Computed values

TASK predicts that monoclinic Ga2BAlN3P (Pm) has a hole effective mass m_h* harmonically averaged over directions of 0.414 m0.
rev-vdW-DF2 gives rhombohedral CaSn2N2 (R-3m) a hole effective mass m_h* harmonically averaged over directions of 0.377 m0, a G_VRH of 26.15 GPa, a VRH Young's modulus of 65.37 GPa, a second-order elastic constant C11 of 158.6 GPa and a second-order elastic constant C12 of 42.00 GPa.
r²SCAN predicts that Pb3SnO6 (R-3) has a hole effective mass m_h* harmonically averaged over directions of 1.356 m0, a G_VRH of 53.37 GPa, a VRH Young's modulus of 138.5 GPa, a second-order elastic constant C11 of 198.8 GPa and a second-order elastic constant C12 of 103.0 GPa.
r²SCAN gives orthorhombic Cs2Li2ZrSe4 (C222) a hole effective mass m_h* harmonically averaged over directions of 1.112 m0.